DFT results

A titanium-for-hafnium substitution adjacent to a silicon-for-hafnium substitution in orthorhombic HfO$_2$ in Pca2$_1$, No. 29 (charge +1, spin 1/2, about C1 symmetry, nucleus: Hf with 7 O at 2.00 to 2.58 Å, 2.58 Å from the atom with the most spin) was studied in HSE (remark: a lower, rearranged state exists; the electron may be partly the host's own), where its site spin magnetisation (Voronoi-cell integration) equals -0.004 electrons and its integrated d spin density inside the atomic PAW sphere equals -0.004 electrons.
An iridium-for-zirconium substitution in monoclinic ZrO$_2$ (charge +2, spin 3/2, about C1 symmetry, nucleus: Zr with 7 O at 2.04 to 2.25 Å, 3.23 Å from the atom with the most spin) was studied in r2SCAN on HSE06 geometries, where its site spin magnetisation (Voronoi-cell integration) equals 0.001 electrons.
Within r2SCAN on HSE06 geometries, Ge on Si's site next to Se on Si's site in diamond cubic Si in Fd-3m (charge +1, spin 1/2, about C3v symmetry, nucleus: Si with 4 Si at 2.35 to 2.36 Å, 7.93 Å from the atom with the most spin, mean of 3 alike) (remark: probably depends on the cell's size) is found to have a site spin magnetisation (Voronoi-cell integration) of 0.009 electrons.
F on C's site next to Sc on Si's site in 4H-SiC in P63mc (4H polytype, charge +1, spin 1/2, on the hexagonal site of C and the quasi-cubic site of Si, about Cs symmetry, nucleus: Si with 4 C at 1.87 to 1.90 Å, 2.89 Å from the atom with the most spin) was studied in PBEsol on HSE06 geometries, where its site spin magnetisation (Voronoi-cell integration) equals 0.028 electrons.
Within PBEsol on HSE06 geometries, a titanium-for-hafnium substitution adjacent to a gallium-for-hafnium substitution in HfZrO$_4$ in Pc, No. 7 (polar orthorhombic phase, Hf and Zr in alternate (001) planes, charge 0, spin 1/2, about C1 symmetry, nucleus: Hf with 7 O at 2.10 to 2.28 Å, 3.5 Å from the atom with the most spin) (remark: a lower, rearranged state exists) is found to have a site spin magnetisation (Voronoi-cell integration) of -0.002 electrons.
Within r2SCAN on HSE06 geometries, interstitial nitrogen adjacent to a scandium-for-aluminum substitution in 2H-AlN (charge 0, spin 1/2, about Cs symmetry, nucleus: Sc with 6 N at 2.03 to 2.78 Å, part of the defect, 2.08 Å from the atom with the most spin) is found to have a site spin magnetisation (Voronoi-cell integration) of -0.013 electrons.
Within r2SCAN on HSE06 geometries, a ruthenium-for-titanium substitution in rutile (TiO$_2$) (charge -1, spin 1/2, about D2h symmetry, nucleus: Ti with 6 O at 1.94 to 2.01 Å, 3.57 Å from the atom with the most spin, mean of 4 alike) is found to have a site spin magnetisation (Voronoi-cell integration) of 0.009 electrons.
Within r2SCAN on HSE06 geometries, N on O's site next to Si on La's site in hexagonal La2O3 in P-3m1 (charge +1, spin 1/2, on the O site with 6 La at a mean 2.73 Å, about Cs symmetry, nucleus: La with 6 O at 2.39 to 2.73 Å and 1 N at 2.41 Å, 2.41 Å from the atom with the most spin) (remark: this charge is never the stable one) is found to have a site spin magnetisation (Voronoi-cell integration) of 0.062 electrons.
Within r2SCAN on HSE06 geometries, a manganese-for-aluminum substitution in sapphire (Al$_2$O$_3$) (charge +1, spin 3/2, about C3 symmetry, nucleus: Al with 6 O at 1.85 to 1.96 Å, 3.28 Å from the atom with the most spin, mean of 3 alike) is found to have a site spin magnetisation (Voronoi-cell integration) of 0.003 electrons.